DFT results

Au(111) on Li2SiO3(100) (lithium metasilicate structure); r²SCAN+rVV10 with HSE06 band edges; electron barrier 4.40 eV